SevenNet-l3i5 (machine-learned potential) run on TiVO3 [R3c] (remark: not the ground state) finished: mixing enthalpy with respect to R-3c V2O3 and R-3c Ti2O3 = -47.36 meV/atom